Computed values

cubic BiCs$_3$O$_3$ (P2$_1$3), (100) slab, Cs$_2$O-terminated, with O beneath by r2SCAN+rVV10 => energy of occupied surface states above the valence band maximum 0.22 eV, mean in-plane tensile surface stress 0.3 N/m
triclinic O$_9$P$_2$Ti$_2$ (P$\bar{1}$), (100) slab, O-terminated, with O beneath by DFT-r2SCAN => energy of occupied surface states above the valence band maximum 1.09 eV, unoccupied surface-state position below the conduction band edge 0.11 eV, mean in-plane tensile surface stress 0.4 N/m
monoclinic BaO$_8$V$_3$ (P2$_1$/m), (10$\bar{1}$) slab, O-terminated, with V, O, 2 O and VO$_2$ beneath by r2SCAN+U => energy of occupied surface states above the valence band maximum 0.78 eV, mean in-plane tensile surface stress -0.2 N/m
monoclinic AlO$_9$V$_3$ (C2/c), (100) slab, terminated by a half-occupied layer of Al, with O beneath by DFT-r2SCAN => energy of occupied surface states above the valence band maximum 0.24 eV, mean in-plane tensile surface stress -0.5 N/m
orthorhombic BaO$_3$Si (P2$_1$2$_1$2$_1$), (100) slab, SiO-terminated, with Ba$_2$O$_4$ beneath by DFT-r2SCAN => energy of occupied surface states above the valence band maximum 1.30 eV, mean in-plane tensile surface stress -0.6 N/m
tetragonal AsErOZn (P4/nmm), (101) slab, As-terminated, with ZnO beneath by DFT-r2SCAN (remark: 4f levels left out) => energy of occupied surface states above the valence band maximum 0.35 eV, mean in-plane tensile surface stress 1.1 N/m
rhombohedral BaF$_6$Sn (R$\bar{3}$), (01$\bar{1}$2) slab, F-terminated, with F beneath by DFT-r2SCAN => energy of occupied surface states above the valence band maximum 0.65 eV, mean in-plane tensile surface stress 0.5 N/m
orthorhombic Pr(HPO$_3$)(H$_2$PO$_2$)·2H$_2$O (P2$_1$2$_1$2$_1$), (010) slab, HO-terminated, with H beneath by r2SCAN+rVV10 (remark: 4f levels left out) => energy of occupied surface states above the valence band maximum 0.41 eV, unoccupied surface-state position below the conduction band edge 0.23 eV, mean in-plane tensile surface stress 0.3 N/m
monoclinic FOY (P2$_1$/c), (111) slab, F-terminated, with O beneath by DFT-r2SCAN => energy of occupied surface states above the valence band maximum 0.23 eV, unoccupied surface-state position below the conduction band edge 0.36 eV, mean in-plane tensile surface stress 2.0 N/m
C12H8Ag2N4 (C2/c), (100) surface, ending in half a plane of Ag over N by r2SCAN+rVV10 => energy of occupied surface states above the valence band maximum 0.49 eV, unoccupied surface-state position below the conduction band edge 0.53 eV, mean in-plane tensile surface stress 0.1 N/m
monoclinic P$_6$Si$_4$Sr$_3$ (P2$_1$/m), (10$\bar{1}$) slab, SrSi-terminated, with 2 P beneath by DFT-r2SCAN => energy of occupied surface states above the valence band maximum 0.12 eV, mean in-plane tensile surface stress 0.3 N/m
Sr9Cu2Zn4O14 (C2/m), (100) surface, ending in O over SrO2 by DFT-r2SCAN => energy of occupied surface states above the valence band maximum 0.23 eV, mean in-plane tensile surface stress 2.0 N/m
monoclinic BaO$_6$TiU (P2$_1$/c), (100) slab, Ba-terminated, with O beneath by DFT-r2SCAN => energy of occupied surface states above the valence band maximum 0.30 eV, mean in-plane tensile surface stress 1.0 N/m
monoclinic AgF$_4$K$_2$, (10$\bar{2}$) slab, K-terminated, with F and F beneath by DFT-r2SCAN => energy of occupied surface states above the valence band maximum 0.11 eV, mean in-plane tensile surface stress 0.2 N/m
CuScOSe (P4/nmm), (102) surface, ending in CuO over Se by DFT-r2SCAN => energy of occupied surface states above the valence band maximum 0.67 eV, mean in-plane tensile surface stress 1.5 N/m
KSm(SO4)2·H2O (P21/c), (110) surface, ending in O over KO and KH by DFT-r2SCAN (remark: 4f levels left out) => energy of occupied surface states above the valence band maximum 0.54 eV, unoccupied surface-state position below the conduction band edge 0.33 eV, mean in-plane tensile surface stress 0.0 N/m
orthorhombic BaO$_6$Ta$_2$ (Pmma), (201) slab, terminated by a half-occupied layer of O, with TaO beneath by DFT-r2SCAN => energy of occupied surface states above the valence band maximum 0.19 eV, mean in-plane tensile surface stress 2.8 N/m
Mg3MnH7 (P63/mmc), (11-20) surface, ending in half a plane of H over Mg3MnH3 by DFT-r2SCAN => energy of occupied surface states above the valence band maximum 0.40 eV, mean in-plane tensile surface stress 0.5 N/m
orthorhombic O$_8$V$_2$Zn$_3$ (Cmce), (110) slab, O-terminated, with a half-occupied layer of O and ZnVO beneath by DFT-r2SCAN => energy of occupied surface states above the valence band maximum 0.25 eV, mean in-plane tensile surface stress 1.1 N/m
orthorhombic Ba$_2$BiInS$_5$ (Cmc2$_1$), (100) slab, Ba$_2$BiInS$_5$-terminated, with Ba$_2$BiInS$_5$ beneath by r2SCAN+rVV10 => energy of occupied surface states above the valence band maximum 0.11 eV, mean in-plane tensile surface stress 0.0 N/m
calcite-type BO$_3$Sc, (01$\bar{1}$2) slab, terminated by a half-occupied layer of O, with a half-occupied layer of BO, a half-occupied layer of O and Sc beneath by DFT-r2SCAN => energy of occupied surface states above the valence band maximum 0.46 eV, mean in-plane tensile surface stress 0.9 N/m
hexagonal perovskite Ba$_3$MgO$_9$Sb$_2$, (0001) slab, terminated by a half-occupied layer of Mg, with BaO$_3$ beneath by DFT-r2SCAN => energy of occupied surface states above the valence band maximum 0.18 eV, unoccupied surface-state position below the conduction band edge 0.38 eV, mean in-plane tensile surface stress -1.5 N/m
rhombohedral ordered Mg$_{0.5}$Hg$_{0.5}$O (R$\bar{3}$m), (11$\bar{2}$6) slab, O-terminated, with MgHg beneath by DFT-r2SCAN => energy of occupied surface states above the valence band maximum 0.83 eV, mean in-plane tensile surface stress -0.7 N/m
olivine-type Mg$_2$Se$_4$Si, (121) slab, Se-terminated, with 2 Se beneath by DFT-r2SCAN => energy of occupied surface states above the valence band maximum 0.27 eV, unoccupied surface-state position below the conduction band edge 0.13 eV, mean in-plane tensile surface stress 0.6 N/m